{"compound": "reaction CpNi(C3H5)(g) + GeH₄(g) → CpNiH(g) + GeH₃CH₂CHCH₂(g)", "method": "PBE0-D3(BJ)//ωB97X-D3(BJ)", "remark": "not checked against measurements", "activation enthalpy at 298 K (from separated reactants, triplet path) [kJ/mol]": 110.1}
{"compound": "reaction MoO2(acac)2* → MoO2(CH3C(O)CHC(CH2)O)(acac)* + H* on Mo(321) precovered with 9.0 NH per nm²", "system": "1.67 nm² cell, acac: acetylacetonate", "method": "harmonic transition-state theory on rev-vdW-DF2", "remark": "this method missed its lab check on clean surfaces' barriers; the layer rearranges into a higher form than its reference, and a lower one may exist; the search may have missed a lower arrangement of the layer; may be too fast, as any rise to the separated fragments isn't counted", "log10 of the forward rate constant in s⁻¹ (200 °C)": 9.7, "log10 of the forward rate constant in s⁻¹ (300 °C)": 10.3, "log10 of the forward rate constant in s⁻¹ (400 °C)": 10.8, "log10 of the reaction probability per collision from the gas (300 °C, if the layer doesn't block it)": 0.0}
{"compound": "reaction Ni(Me-amd)* → Ni* + Me-amd* on Si-terminated NiSi2(111) precovered with 15.6 Ni per nm²", "system": "1.15 nm² cell, Me-amd: N,N'-dimethylacetamidinate", "method": "r²SCAN+rVV10//rev-vdW-DF2", "remark": "this method puts whole depositions too far uphill", "reaction energy (each species adsorbed separately) [eV]": 0.34}
{"compound": "Zn5 cluster adsorbed on clean InP(110)", "system": "not reacted with the substrate", "method": "DFT (PBEsol)", "remark": "the same calculation in r2SCAN+rVV10 missed its lab check; the flat form isn't level", "energy of the heaped or upright form less the flat-lying form [eV]": 0.40}
{"compound": "amorphous InGaZnO_x (In/Ga/Zn molar ratio 5/1/3)", "system": "O atom (of a hydroxyl; neighbours In at 2.20 Å (which has 5 O), In at 2.21 Å (6 O), Zn at 2.38 Å (5 O); H at 0.965 Å; 0.97 Å from the defect) at interstitial H (charge -1; as a hydroxyl; nearest metals Zn at 2.6 Å, Zn at 2.6 Å, In at 2.6 Å, In at 2.6 Å and Ga at 2.7 Å)", "method": "r2SCAN meta-GGA", "remark": "such values missed their lab check; a learned potential made the glass; metals trap two of the electrons, and in HSE06 such forms are almost never as stable as charge +1; includes a lasting rearrangement of the glass", "quadrupole coupling C_Q of ¹⁷O [MHz]": -6.18, "field-gradient asymmetry η": 0.24}
{"compound": "wurtzite GaN", "space_group": "P63mc", "system": "Be on Ga's site next to F on N's site, net spin 1 μB at charge 0 and 0 μB at charge -1", "method": "HISS", "remark": "one charge is never the lowest (negative U); such barriers missed their lab check, and real ones can be far lower", "classical capture barrier from the configuration-coordinate curves (electron capture at charge 0) [eV]": 0.02, "Marcus capture barrier (electron capture at charge 0) [eV]": 0.02, "Marcus capture barrier (hole capture at charge -1) [eV]": 0.76}
{"compound": "AlAs", "space_group": "F-43m", "system": "in shear on (111) along [-1-12], other stresses relaxed", "method": "r2SCAN meta-GGA", "volume change (at 21% shear strain) [%]": -0.7, "volume change (at 24.5% shear strain) [%]": -0.9, "volume change (at 28% shear strain) [%]": -1.1}
{"compound": "clean (100)-oriented MgO surface", "system": "surface Mg atom (bonded to 4 O, and to O of the adsorbate; level with the adsorbate-free surface's top heavy atom; one of 3 alike) beside intact adsorbed Mo(CO)6, adsorbed at an areal density of 0.71/nm²", "method": "r²SCAN on r²SCAN+rVV10 geometries", "remark": "a bond of the surface opens", "Bader charge of Mg (ground state) [e]": 1.67, "Bader charge of Mg (with the core hole, counting its charge) [e]": 2.26, "range of the initial-state Mg 2p3/2 shifts over the like atoms (highest less lowest) [eV]": 0.16}
{"compound": "β-Ga₂O₃(010), hydroxylated, terminal OH 5.8 nm⁻², bridging OH 5.8 nm⁻²", "system": "reaction O-H* + GaBr3 → O-GaBr2* + HBr (first ligand exchange), in-plane supercell area 1.37 nm²", "method": "ωB97M-V//r²SCAN+rVV10", "remark": "r2SCAN+rVV10 missed its lab check on barriers; a lower path may exist; the saddle may be that of another motion", "activation barrier (largest rise from a minimum to a saddle) [eV]": 0.88, "transition-state energy (relative to the separated reactants) [eV]": -1.05, "reverse barrier (largest rise from a minimum to a saddle) [eV]": 0.79}
{"compound": "adsorbate-free Cu (111) facet", "system": "C atom (bonded to 3 H and N; one of 6 alike) of intact adsorbed As(NMe2)3, adsorbed at an areal density of 1.14/nm²", "method": "r²SCAN ΔSCF on r²SCAN+rVV10 geometries", "remark": "not checked against measurements; the hole is probably overscreened in this small cell", "core-level C 1s binding-energy shift (relative to C bonded to 3 H and N in gaseous As(NMe2)3, after adding the adsorbate-free surface's work function) [eV]": -0.29, "final-state (screening) part of the C 1s shift (relative to C bonded to 3 H and N in gaseous As(NMe2)3, after adding the adsorbate-free surface's work function) [eV]": -1.96}
{"compound": "4H-silicon carbide", "space_group": "P6₃mc", "system": "vanadium replacing Si complexed with a C vacancy defect, C_h plus Si_h, net spin 1 μB at charge +2, 2 μB at charge +1, metastable at charge +2", "method": "DD-r²SCAN", "remark": "such values missed their lab check", "emission width at 0 K (electron capture at charge +2) [eV]": 0.36}
{"compound": "the reaction Ru(hfac)2(CO)2* → Ru(hfac)(CO)2* + hfac* on Ru(0001) precovered with 5.0 H per nm²", "system": "1.59 nm² cell, hfac: hexafluoroacetylacetonate", "method": "rev-vdW-DF2", "remark": "this method missed its lab check on clean surfaces' barriers; the search may have missed a lower arrangement of the layer; the clean surface was searched harder than the layer; DFT didn't follow the whole path; the clean surface's value is doubtful; it binds differently on the clean surface", "energy of the transition state less that on the clean surface, both relative to the gas [eV]": -0.24}